silicon carbide (P6$_3$mc), Cu substituting for Si at the C-core basal-plane 90° Shockley partial, 4H polytype, Burgers vector 1/3⟨1-100⟩, line along ⟨11-20⟩, glide plane (0001), core structure: glide set, with the double-period reconstruction, one defect per 12.3 Å of line; r²SCAN; d$_{NN}$(Cu) at the dislocation core, q = -1 1.92 Å; Löwdin atomic charge of Cu at the dislocation core (defect charge state -1) 1.06 e; separation between the most favourable binding site and the centre of the dislocation core in charge state -1 0.7 Å; percentage excess in Voronoi volume, in the pristine core, at its preferred site in charge state -1 5.9 %
germanium (Fd-3m), interstitial Cu at the full screw dislocation core, Burgers vector 1/2⟨110⟩, line along ⟨110⟩, core structure: glide set, reconstructed with a double period, one defect per 16.1 Å of line; r²SCAN; d$_{NN}$(Cu) at the dislocation core, q = +1 2.4 Å; Löwdin atomic charge of Cu at the dislocation core (defect charge state +1) 0.74 e; separation between the most favourable binding site and the centre of the dislocation core in charge state +1 0.8 Å; percentage excess in Voronoi volume, in the pristine core, at its preferred site in charge state +1 5.4 %